PtSrSb (P-6m2), neutral hydrogen interstitial defect (H_i), 24-site supercell | LAK | near-Fermi-level density of states (DOS, window half-width ≈ 0.4 eV): 0.451 states/eV per atom
Pt4Cu3Sn (I4/mmm) | DFT-PBEsol | near-Fermi-level density of states (DOS, window half-width ≈ 0.4 eV): 0.380 states/eV per atom
Al5RhZr (P4/mmm), zinc replacing aluminum (Zn_Al) (12-fold site), doped with 5% zinc | DFT-HSE06 | near-Fermi-level density of states (DOS, window half-width ≈ 0.4 eV): 0.217 states/eV per atom
InScMgCa (F-43m), lithium replacing magnesium (Li_Mg), 1/8 substitution | DFT-PBEsol | near-Fermi-level density of states (DOS, window half-width ≈ 0.4 eV): 0.682 states/eV per atom
B2 TiCo (Pm-3m), In substituting for Ti, 1 in 16 | DFT-PBEsol | near-Fermi-level density of states (DOS, window half-width ≈ 0.4 eV): 1.082 states/eV per atom | degree of spin polarisation around EF: 11.74 % | total spin moment per cell: 11.22 μB | maximum local spin moment: 0.836 μB
Pd2Pt4V (C2/m), neutral vanadium-on-platinum antisite (next to 3 Pd, 8 Pt and 1 V), 28-site supercell | SG4 | near-Fermi-level density of states (DOS, window half-width ≈ 0.4 eV): 0.994 states/eV per atom
GaIn5S8 (I-4), neutral gallium self-interstitial (Ga_i), 28-site supercell | MVS | near-Fermi-level density of states (DOS, window half-width ≈ 0.4 eV): 0.145 states/eV per atom
Pt3Nb2S6Se4 (P3m1), neutral platinum-on-sulfur antisite (Pt_S) (site 3 of 6), 45-site supercell | vdW-DF3-opt2 | near-Fermi-level density of states (DOS, window half-width ≈ 0.4 eV): 0.339 states/eV per atom
Ni2HfCa (P4/mmm) | optPBE-vdW | near-Fermi-level density of states (DOS, window half-width ≈ 0.4 eV): 0.650 states/eV per atom | Voigt–Reuss–Hill shear modulus: 37.92 GPa | VRH Young's modulus: 98.29 GPa | c11: 141.8 GPa | c12: 61.18 GPa | c13: 44.87 GPa
AlIr2NbSr (I-4m2) | DFT-PBEsol | near-Fermi-level density of states (DOS, window half-width ≈ 0.4 eV): 0.800 states/eV per atom
GeSi5C6 (Cm) | r²SCAN+D3(BJ)-ATM | near-Fermi-level density of states (DOS, window half-width ≈ 0.4 eV): 0.072 states/eV per atom
PdPtTiMg (F-43m), neutral platinum-on-magnesium antisite (Pt_Mg), 32-site supercell | r²SCAN+rVV10+SOC | near-Fermi-level density of states (DOS, window half-width ≈ 0.4 eV): 0.697 states/eV per atom
GaPd2Y3 (P4/mmm), zirconium replacing yttrium (Zr_Y) (8-fold site), 1/12 substitution | HISS | near-Fermi-level density of states (DOS, window half-width ≈ 0.4 eV): 0.470 states/eV per atom
MnCu2In (Fm-3m), Ti substituting for Mn, 1 in 8 | r²SCAN+rVV10 | near-Fermi-level density of states (DOS, window half-width ≈ 0.4 eV): 0.376 states/eV per atom | degree of spin polarisation around EF: -1.85 % | maximum local spin moment: 4.075 μB
Pt2Al3 (P-3m1), Ta substituting for Al (6-fold site), 1 in 18 | r²SCAN+D3(BJ) | near-Fermi-level density of states (DOS, window half-width ≈ 0.4 eV): 0.214 states/eV per atom
Pd3HfTe7Se (P3m1), nickel replacing palladium (Ni_Pd) (site 3 of 3), 1/9 substitution | DFT-HSE06 | near-Fermi-level density of states (DOS, window half-width ≈ 0.4 eV): 0.344 states/eV per atom